DFT results

| Crystal | Case | Method | Remark | Gibbs energy change at 25 °C on going from the structure at the foot of the ωB97M-V barrier to the one at its top [kJ mol⁻¹] |
|---|---|---|---|---|
| aqueous cleavage of the Sn-O bond of Sn(CH3)(OH)2-OSn(OH)2CH3 (a cluster model of a tin-oxo resist) by water (helped by NH3) | 3 additional explicit water molecules, 1 M etchant, hydrolysis | B3LYP-D4/C-PCM | this method missed its lab check; the metal has fewer neighbors than in many solids, so may react far more easily than its film; the metal may hold too few waters; ωB97M-V's barriers on metals are below measured ones; forms with a further bridge, which can be much lower, were left out | 38.8 |